HI* dissociation into H* and I* on CH₂CHCHCH₂-covered Ru(0001) (CH₂CHCHCH₂ coverage 2.0 nm⁻²), lateral cell area: 1.02 nm² | rev-vdW-DF2 | I-H separation at the saddle point for the dissociating bond: 1.83 Å | imaginary frequency of the transition state (magnitude, rigid slab): 639 cm^-1 | net QTAIM charge on the adsorbate in the transition state: -0.05 e | ZPVE correction to the forward barrier height: -0.04 eV